hydrogen interstitial (H_i) in amorphous Ga-Zn oxide with Ga:Zn = 5:1, 174-atom supercell, sample 4
functional: DD-PBE0 + transition-state theory with r2SCAN prefactors
remark: a learned potential made the glass; the activation energy is too high, to judge by measurements
log10 of the Arrhenius prefactor of the diffusivity in cm²/s for charge +1 between 100 and 400 °C: -1.0